First-principles data

Within PET-OMAD-S (machine-learned potential), tetragonal RbMgCuTe2 (No. 119) (+2% uniaxial strain along [110]) is found to have a V/N of 29.0 Å^3/atom.